{"formula": "Cl9 In1 K3 Mn2", "sg": "No. 164", "xc": "r²SCAN+U+rVV10", "net magnetization [μB per atom]": 0.0}
{"formula": "Co1 Mg2 Nb2 O8", "sg": "No. 15", "xc": "r²SCAN+U", "net magnetization [μB per atom]": 0.2}